First-principles data

Formula, Symmetry, System, Theory, Remark, Density of states within about 0.2 eV of the Fermi level [states/eV per atom]
Ca8Rh intermetallic, Fm-3m, "(111) slab, 19.1 Å thick film", MGGAC, doubtful, 0.769
Mg3Y3AuCu2, P-62m, -, LDA, -, 0.900
yttrium gold copper silicide YAuCuSi2, I-4m2, "(100) slab, 8.1 Å thick film", PBEsol, doubtful, 0.458
Mo2Co3Si4, Imm2, "(010) surface, 17.3 Å film", SOGGA, -, 0.441